ZnNiIn4Al4F30 (P-1, no. 2) by r2SCAN+rVV10 -> formation energy from the elements -3.1 eV/atom
Sm2Zr2O5S2 (I4/mmm, no. 139) by DFT (r2SCAN) -> modulus of rigidity (G) 54 GPa, Young's modulus of elasticity 144 GPa
KMo4O6 (P4/mbm, no. 127) by DFT-PBEsol -> net magnetic moment μ 0.0 μ_B/atom
NaHfPd6 (P4/mmm, no. 123) by DFT (r2SCAN) -> K0 133 GPa
AgCu2SbS4 (I-4, no. 82) by hybrid DFT (HSE06) -> calculated band-gap energy 0.8 eV
Pd5AlTe (P4/mmm, no. 123) by DFT (r2SCAN) -> formation energy from the elements -0.5 eV/atom
Hf3Ta2C5 (R-3m), (10-110) surface by DFT (r2SCAN) (remark: on (1 0 −1 10), with the saddle 0.05 eV below the gas) -> energy barrier for dissociating gaseous NH3 on the surface (r²SCAN) 0.00 eV
MgWN2 (R3m, no. 160) by hybrid DFT (HSE06) -> calculated band-gap energy 1.7 eV
CaSiP2 (Fdd2) by DFT (r2SCAN) -> net magnetic moment μ 0.0 μ_B/atom
BaCoSi (P4/nmm, no. 129) by DFT (r2SCAN) -> K0 31 GPa
V2W7N10 (Pmm2, no. 25) by DFT (r2SCAN) (remark: the magnetic order is undecided) -> highest magnetic moment on any atom 0.85 Bohr magnetons, saturation magnetization 0.08 T, magnitude of the spin polarization at the Fermi level 18 %
CaTi2O5 (Cmcm, no. 63) by DFT (r2SCAN) -> V/N 13 Å3/atom